Calculated properties

## rocksalt CrC, -2% biaxial strain in the (001) plane
MACE-MPA-0 (machine-learned potential) results
remark: without LO-TO splitting
top zone-centre optical mode: 341 cm^-1

## Ni3AgSn2Sb [Cm]
GGA-PBEsol results
remark: without LO-TO splitting
top zone-centre optical mode: 256 cm^-1

## In4AlAs3Sb2 [Imm2]
GGA-PBEsol results
remark: without LO-TO splitting
top zone-centre optical mode: 320 cm^-1

## La2Rh4FeP3 [P-4m2]
PET-OMat-S (machine-learned potential) results
remark: without LO-TO splitting
top zone-centre optical mode: 354 cm^-1